Calculated properties

* tetragonal Ba$_4$ZrAs$_4$ (P4$_2$/nmc, tetragonal): r2SCAN+rVV10 shifted to the HSE06 gap calculated energy difference ΔE (absorption onset minus band gap) 0.13 eV, direct absorption onset at α = 10 μm⁻¹ 2.01 eV, direct-transition absorption coefficient α(589 nm) 16 per μm, limiting efficiency of a 0.5-micrometre-thick solar cell based on the direct absorption spectrum 28.4 %